First-principles data

Formula; Case; Functional; Remark; Result
shorted capacitor of polar (Pca21) Hf0.5Zr0.5O2 (001) on Ti-ended TiN(111) and under Ir(111); 8 cation planes thick, ordered alloy, rock-salt TiN and fcc Ir strained to fit the film, abrupt single-domain model, polarization counted from cubic fluorite, polarized away from the top interface, at the interface that the polarization points away from; r2SCAN+rVV10; "not checked against measurements; the top electrode is strained by up to 6.9%; the film became distorted at an interface"; "areal number density of film O to electrode Ir contacts 7.6 per nm²; smallest interatomic separation between film-side O and electrode-side Ir 1.99 Å; average length of interfacial contacts between O atoms of the film and Ir atoms of the electrode 1.99 Å; areal number density of film Zr to electrode Ir contacts 11.4 per nm²; smallest interatomic separation between film-side Zr and electrode-side Ir 3.22 Å; average length of interfacial contacts between Zr atoms of the film and Ir atoms of the electrode 3.44 Å"
shorted KNbO3-based FeCAP (P4mm phase, (001) orientation) with Ir(001) electrodes; 16 cation planes thick, ending in NbO2 below and KO above, fcc Ir strained to fit the film, abrupt single-domain model, polarized toward the top interface, at the interface that the polarization points toward; r2SCAN+rVV10; not checked against measurements; "areal number density of film O to electrode Ir contacts 6.3 per nm²; smallest interatomic separation between film-side O and electrode-side Ir 2.27 Å; average length of interfacial contacts between O atoms of the film and Ir atoms of the electrode 2.27 Å; areal number density of film K to electrode Ir contacts 31.7 per nm²; smallest interatomic separation between film-side K and electrode-side Ir 2.77 Å; average length of interfacial contacts between K atoms of the film and Ir atoms of the electrode 3.57 Å"